Calculated properties

[WC] Zn3GeN in Pm-3m: mean density of states in a window of roughly ±0.2 eV centred on EF = 0.423 states/eV per atom
[LDA (VWN)] Cu₃Au₂ in R3̄m, #166: mean density of states in a window of roughly ±0.2 eV centred on EF = 0.306 states/eV per atom
[DFT (LDA)] Mg2TiAl in P4/mmm: mean density of states in a window of roughly ±0.2 eV centred on EF = 0.536 states/eV per atom, average Fermi velocity = 3.980 10⁵ m/s
[r2SCAN+SOC] SnInAg₆ in P6̄m2, #187: mean density of states in a window of roughly ±0.2 eV centred on EF = 0.291 states/eV per atom
[DFT-r2SCAN] ErAl2 in P6/mmm (remark: doubtful): mean density of states in a window of roughly ±0.2 eV centred on EF = 0.791 states/eV per atom, average Fermi velocity = 3.021 10⁵ m/s, near-EF spin polarization = -51.68 %
[r2SCAN+rVV10] Al₂Zn₂Sr in I4/mmm, #139, constrained to the LaZn₂Al₂ lattice: mean density of states in a window of roughly ±0.2 eV centred on EF = 0.328 states/eV per atom
[WC] Nb₆TiZr₂ in Fmmm, #69, under 6 GPa: mean density of states in a window of roughly ±0.2 eV centred on EF = 1.563 states/eV per atom
[DFT-PBEsol] AuHfSc₂ in P4/mmm, #123: mean density of states in a window of roughly ±0.2 eV centred on EF = 1.111 states/eV per atom, average Fermi velocity = 2.803 10⁵ m/s, Hill shear modulus = 35.23 GPa, VRH-averaged elastic modulus E = 93.64 GPa, second-order elastic constant C11 = 157.6 GPa, second-order elastic constant C12 = 47.95 GPa
[DFT-r2SCAN] Ga₂AuTi in P4/mmm, #123: mean density of states in a window of roughly ±0.2 eV centred on EF = 0.451 states/eV per atom, average Fermi velocity = 5.249 10⁵ m/s
[DFT-r2SCAN] Al₅PdY₃ in P6̄2m, #189: mean density of states in a window of roughly ±0.2 eV centred on EF = 0.291 states/eV per atom
[LAK] InMoTiC in P6₃mc, #186: mean density of states in a window of roughly ±0.2 eV centred on EF = 0.397 states/eV per atom
[r2SCAN+SOC] AuMoZr₂ in Fm3̄m, #225: mean density of states in a window of roughly ±0.2 eV centred on EF = 0.781 states/eV per atom, average Fermi velocity = 3.986 10⁵ m/s
[r2SCAN+rVV10] TaMgF₆ in Fm3̄m, #225: mean density of states in a window of roughly ±0.2 eV centred on EF = 1.678 states/eV per atom
[r2SCAN+rVV10] Ni₆SiGa in P4/mmm, #123 (remark: doubtful: the average over energy may be far from the value at the Fermi level itself, and can even change the other way): mean density of states in a window of roughly ±0.2 eV centred on EF = 0.565 states/eV per atom
[DFT-r2SCAN] HgNiYSi₂ in I4̄m2, #119: mean density of states in a window of roughly ±0.2 eV centred on EF = 0.234 states/eV per atom
[WC] PtLi₅ in P4/mmm, #123: mean density of states in a window of roughly ±0.2 eV centred on EF = 0.353 states/eV per atom, Hill shear modulus = 13.34 GPa, VRH-averaged elastic modulus E = 34.04 GPa, second-order elastic constant C11 = 39.19 GPa, second-order elastic constant C12 = 29.75 GPa, second-order elastic constant C13 = 19.13 GPa
[DFT-HSE06] Co₅W in P6̄2m, #189, constrained to the CuCo₅ lattice: mean density of states in a window of roughly ±0.2 eV centred on EF = 0.334 states/eV per atom, near-EF spin polarization = -3.39 %, highest spin moment of any atom = 1.967 μ_B
[revTPSS] CuZr₂Sc₂ in I4/mmm, #139: mean density of states in a window of roughly ±0.2 eV centred on EF = 1.349 states/eV per atom
[HSE06+D3(BJ)] TaSnS3Te in P3m1: mean density of states in a window of roughly ±0.2 eV centred on EF = 0.412 states/eV per atom
[LDA+SOC] Ir₂Ti₃Ge₃ in P6̄2m, #189: mean density of states in a window of roughly ±0.2 eV centred on EF = 0.749 states/eV per atom
[DFT (LDA)] ScZr3 in Pmm2, on the lattice of YZr3 (remark: doubtful: the average over energy may be far from the value at the Fermi level itself, and can even change the other way): mean density of states in a window of roughly ±0.2 eV centred on EF = 1.052 states/eV per atom, average Fermi velocity = 2.317 10⁵ m/s
[r2SCAN+rVV10] TaS2 in R-3m, -2.4% biaxial strain in the (0001) plane: mean density of states in a window of roughly ±0.2 eV centred on EF = 0.438 states/eV per atom, average Fermi velocity = 5.828 10⁵ m/s, strain energy = 15.80 meV atom⁻¹, average in-plane stress (σxx + σyy)/2 (tensile > 0) = -5.444 GPa
[DFT (LDA)] AgCuScY in F4̄3m, #216, constrained to the YScAuAg lattice: mean density of states in a window of roughly ±0.2 eV centred on EF = 0.692 states/eV per atom, average Fermi velocity = 4.368 10⁵ m/s
[HISS] Nb₂ZrCN₂ in I4/mmm, #139: mean density of states in a window of roughly ±0.2 eV centred on EF = 0.319 states/eV per atom
[HSE12] ScCu2Ga in P4/mmm: mean density of states in a window of roughly ±0.2 eV centred on EF = 0.289 states/eV per atom, average Fermi velocity = 7.033 10⁵ m/s, Hill shear modulus = 23.68 GPa, VRH-averaged elastic modulus E = 65.47 GPa, second-order elastic constant C11 = 121.1 GPa, second-order elastic constant C12 = 64.24 GPa
[DFT-HSE06] AuNb in Cmme, #67: mean density of states in a window of roughly ±0.2 eV centred on EF = 0.529 states/eV per atom, average Fermi velocity = 5.884 10⁵ m/s
[vdW-DF-cx] AgBrCl in P2₁/m, #11: mean density of states in a window of roughly ±0.2 eV centred on EF = 0.693 states/eV per atom
[r2SCAN-L] Bi₂TiZr₃As₂ in P3m1, #156: mean density of states in a window of roughly ±0.2 eV centred on EF = 0.352 states/eV per atom
[MS2] TiVSiC₃ in P3m1, #156, +3.6% shear, axes [112̄0] and [11̄00]: mean density of states in a window of roughly ±0.2 eV centred on EF = 0.346 states/eV per atom
[rMS-RPBEl] Ga₂Ru₂YC in P4/mmm, #123, constrained to the YFe₂Ga₂C lattice: mean density of states in a window of roughly ±0.2 eV centred on EF = 0.475 states/eV per atom
[r2SCAN+rVV10] Ba₂SbBr in P4/mmm, #123: mean density of states in a window of roughly ±0.2 eV centred on EF = 0.060 states/eV per atom
[DFT-r2SCAN] Au₅AgPt₂ in I4/mmm, #139, -3% [110] uniaxial strain, lateral dimensions fixed: mean density of states in a window of roughly ±0.2 eV centred on EF = 0.372 states/eV per atom, strain energy = 9.585 meV atom⁻¹, applied uniaxial stress (σ > 0 for tension) = -6.313 GPa